formula	space group	theory	remark	ΔE_mix vs. Cm InGa3N4 and Cm AlGa3N4 [meV per atom]
AlInGa6N8	P1	r2SCAN	-	1.391
Al2InGa9N12	Cm	r2SCAN	doubtful: it includes the strain energy of another functional's geometry	-8.909